anti-CdI2-type Ti2O (P-3m1), -2% uniaxial strain along [1-100] by r²SCAN → lattice constant a 2.917 Å, lattice constant c 4.844 Å, density 5.135 g/cm³, mean distance to the nearest neighbour 2.125 Å, shortest distance from O to its first shell of neighbours 2.125 Å, longest distance from O to its first shell of neighbours 2.150 Å [expt.: unstrained Ti2O (anti-CdI2 type, P-3m1): a = 2.959 Å (298 K); unstrained Ti2O (hexagonal, P-3m1): density = 5 g/cm³ (X-ray density)]
BeAs2 (C2/c), pressurized to 8 GPa by r²SCAN (remark: doubtful) → mean electron mass 0.38 electron masses
In3B2As5 (Imm2) by PET-OMAD-S (machine-learned potential) → elastic Debye temperature 309.4 K
MgGeO3 (R3), ordering with R3 symmetry, 88% of pairs unlike by AM05 (remark: doubtful: it includes the strain energy of another functional's geometry) → energy relative to the R-3 order with 25% unlike pairs 69.64 meV/atom